Calculations on Cd4Te3O11(TeO3) (P-1) with HSE06 yield a calculated smallest direct gap of 3.62 eV, a calculated Eg (with SOC) of 3.60 eV and a calculated min. direct gap (incl. SOC) of 3.61 eV.
Calculations on Na₃LiPa₂S₆ (C2/m, no. 12) with r²SCAN yield a mean net atomic charge of Na from Bader analysis of 0.87 e, a mean net atomic charge of Li from Bader analysis of 0.92 e, a mean net atomic charge of Pa from Bader analysis of 2.24 e and a mean net atomic charge of S from Bader analysis of -1.33 e.
With HSE06, we obtain for SrCa₂BiN (P4/mmm, no. 123) a calculated smallest direct gap of 0.83 eV, a calculated Eg (with SOC) of 0.36 eV and a calculated min. direct gap (incl. SOC) of 0.36 eV.
Calculations on NiAuSb₂ (P-3m1, no. 164) with r²SCAN yield a Ni 3d projected DOS at the Fermi level (states/eV per Ni atom) of 0.42, an Au 5d projected DOS at the Fermi level (states/eV per Au atom) of 0.12, a Sb 5s projected DOS at the Fermi level (states/eV per Sb atom) of 0.071 and a Sb 5p projected DOS at the Fermi level (states/eV per Sb atom) of 0.38.
With r²SCAN, we obtain for CaAuIn (Pnma, no. 62) a bare plasma frequency ωpl of 3.81 eV, a square root of the mean-square Fermi velocity of 5.99 ×10⁵ m/s, a ρλ of 21.7 ×10⁻¹⁶ Ω m², a minimum plasma energy ħω_p of 3.17 eV, a maximum Drude plasma frequency of 4.22 eV and a resistivity scaling figure of merit ρλ for the best axis of 17.6 ×10⁻¹⁶ Ω m².
Calculations on La₆Cu₂Al (Immm, no. 71) with r²SCAN yield a number of electrons in occupied 5d states per La atom of 2.3, a normalized first moment of the occupied La 5d projected density of states about EF of -1.31 eV, a number of electrons in occupied 4f states per La atom of 0.1, a normalized first moment of the occupied La 4f projected density of states about EF of -1.07 eV, a number of electrons in occupied 3d states per Cu atom of 9.6 and a normalized first moment of the occupied Cu 3d projected density of states about EF of -3.34 eV.
With r²SCAN+rVV10, we obtain for C₁₆H₁₀ClN₃O₂Zn (P2₁/m, no. 11) a B/G of 2.49, a longitudinal wave velocity of 4.53 km/s, a vt of 2.32 km/s, a Debye velocity of 2.59 km/s, a Debye temp. of 359 K and a theoretical minimum κL of 1.1 W m⁻¹ K⁻¹.
Calculations on KCu₄S₃ (P4/mmm, no. 123) with r²SCAN yield a spectral width of the indefinite-permittivity range of 0.00 eV and a ⟨ε2^inter⟩ (800–2500 nm) of 2.6.
With r²SCAN, we obtain for Ca4AuGe3 (Pmm2) a calculated Eg (with SOC) of 0.00 eV.
Calculations on Ba₆PtS₅ (C2/m, no. 12) with r²SCAN+rVV10 shifted to the HSE06 gap yield an E_onset (direct absorption, α = 1/μm) of 3.36 eV, a calculated E_onset − Eg of 0.08 eV, an E_onset (direct absorption, α = 10/μm) of 3.41 eV, a 589 nm absorption coefficient due to k-conserving transitions of 0.00 per μm and a photovoltaic efficiency limit of a 0.5 μm film from direct optical transitions of 1.9 %.
With r²SCAN, we obtain for Ba3Pd4Al7 (C2/m) a Re(ε) at 633 nm of -5.2 and an Im(ε) at 633 nm of 10.
With r²SCAN+rVV10, we obtain for La7ZnCl12 (R-3) a mn* parallel to the (001) plane of 9.7 m0 and an effective mass of electrons along the crystallographic c axis of 0.14 m0.